We ran PBE0-D3(BJ) on the gas-phase reaction GaH2(iBu) → GaH + isobutane and found that its imaginary frequency of the transition state (absolute value) is 1172 cm-1, its r‡(Ga···H), breaking is 1.527 Å, its r‡(Ga···C), breaking is 2.366 Å and its length of the incipient C-H bond at the first-order saddle point is 1.812 Å.

When the gas-phase reaction B(OEt)3 → B(OH)(OEt)2 + C2H4 is calculated with PBE0-D3(BJ), the imaginary frequency of the transition state (absolute value) is 1858 cm-1, the r‡(C···H), breaking is 1.355 Å, the r‡(O···C), breaking is 1.978 Å and the length of the incipient O-H bond at the first-order saddle point is 1.306 Å.